Computed values

Cs2CaCdCl6 [Fm-3m, #225]; r²SCAN+rVV10; energy above hull: 0.0 meV/atom; cohesive energy: 3.57 eV/atom; density: 3.54 g/cm³
Y2Ga6Al [P-3m1, #164]; r2SCAN meta-GGA; resistivity times mean free path along worst axis: 25.3 ×10⁻¹⁶ Ω m²
Na2Tm2B2TeO10 [P21/c, #14]; r2SCAN meta-GGA; mean Bader charge (Na): 0.89 e; mean Bader charge (Tm): 2.26 e; mean Bader charge (B): 2.41 e; mean Bader charge (Te): 3.43 e; mean Bader charge (O): -1.46 e
YAgAu2Zn2 [P-3m1, #164]; r2SCAN meta-GGA; states at Fermi level with spin-orbit coupling: 0.37 per eV per atom